At the HSE06 level, N_i near the a-Al₂O₃/a-InGaZnO₄ interface (1.1 Å into the amorphous InGaZnO4 from interface 1, bonded to 1 Ga + 2 O at charge +3, bonded to 1 Al + 1 Ga + 1 O + 1 Zn at charge -1) (remark: one site in one model; the glass itself may hold the carrier; a lower electronic state wasn't relaxed; this method missed its lab check; includes rebonding) shows an unrelaxed trap level (0 → +1, initial-state geometry) above the valence band top of amorphous InGaZnO₄ of 0.40 eV, a reorganization energy in the final charge state, q = 0 → +1 of 1.91 eV and a mass-weighted displacement ΔQ between charge states +1 and 0 of 9.3 amu^½ Å.